the product complex of the gas-phase protolysis Pt(CH3)3Cp + CH3OH → Pt(CH3O)(CH3)3 + CpH (singlet spin state) was studied in ωB97X-D3(BJ), where its distance between the H and C atoms that become bonded in the reaction equals 1.11 Å and its Mayer bond order (MBO) of the H–C bond created during the reaction equals 0.91.

Within r2SCAN+rVV10, the band of the torsion of OH bonded to Al (one mode per cell) at the reacting site after the step O-H* + SiMe3(NMe2) → O-SiMe3* + HNMe2 on AlN(101̄0) passivated with one OH group on every outermost Al and one H atom on every outermost N (computational cell 0.9 nm² in area) (remark: the product may have lower forms; less sure, as it couples to atoms that were held) is found to have a harmonic vibrational frequency of 578 cm^-1 and a harmonic wavenumber after deuteration (H → D) of 417 cm^-1.

InAs (F-43m) with Ga on 3.12% of the In sites (5.6×10²⁰ cm⁻³) (periodic array of neutral dopants, at the undoped r2SCAN+rVV10 lattice, no spin-orbit coupling) was studied in r²SCAN (remark: the same calculation in HSE06 missed its lab check), where its calculated doping-induced band gap change between the host-like band edges equals -0.026 eV.

Within transition-state theory with Eckart tunneling on PW6B95-D3(BJ)//ωB97X-D3(BJ), the protonolysis reaction Ga(CH₃)(NH₂)₂(g) + NH₃(g) → Ga(NH₂)₃(g) + CH₄(g) (remark: the same calculation in ωB97M-V missed its lab check on rates) is found to have a base-10 logarithm of the limiting high-pressure rate constant k∞ in cm³ molecule⁻¹ s⁻¹ at 100 °C of -28.6, a base-10 logarithm of the limiting high-pressure rate constant k∞ in cm³ molecule⁻¹ s⁻¹ at 200 °C of -25.6, a base-10 logarithm of the limiting high-pressure rate constant k∞ in cm³ molecule⁻¹ s⁻¹ at 300 °C of -23.5 and a base-10 logarithm of the limiting high-pressure rate constant k∞ in cm³ molecule⁻¹ s⁻¹ at 400 °C of -21.9.

Within r2SCAN+rVV10, the reaction Si-O + H2 → Si-H + H-O of one molecule with one Si-O bond in a-SiOₓ (x = 1.75, Si₄₀O₇₀ model) (pre-reaction complex at a representative 1.61 Å Si–O bond, attacked Si coordinated by 4 O, leaving O by 2 Si at 123° to that bond) (remark: the glass is a bond-switching model) is found to have a Bader charge on Si at the site of attack of 3.27 e, a Bader charge q(O) of the leaving atom of -1.62 e, an atoms-in-molecules (AIM) net charge of the molecule's attacking hydrogen of -0.01 e and an AIM charge on the hydrogen atom being transferred of 0.01 e.

the monoanion [WO₂(C₂H₂O₃)(OH)(H₂O)]⁻ in water solution (octahedral, singlet, ligand bound by 1 alcohol O and 1 carboxyl O; ligand, in any protonation state: glycolate) was studied in B3LYP-D4/C-PCM with 12 explicit outer waters, where its number of hydrogen bonds donated to the solute by outer-shell water molecules equals 7.

Within r²SCAN, interstitial In in cubic Sc2O3 (Ia-3) (in the lowest form on its migration path) (remark: a rival form or path lies close; not checked against measurements) is found to have a charge-state +1 relaxation volume, Fermi level pinned to the valence band edge of 18.0 Å³ and a relaxation volume ΔV_rel of the +1 charge state, Fermi energy at the conduction band edge of 19.4 Å³.

Sb_Ge-doped rutile-type GeO₂ (P42/mnm) at 4.17% Ge-site occupancy (1.5×10^21 cm^-3) (neutral dopants in a periodic supercell, undoped r2SCAN lattice parameters, without SOC) was studied in LAK on r2SCAN geometries (remark: not checked against measurements), where its EF − EC (undoped host with the same number of electrons in jellium) equals 1.265 eV.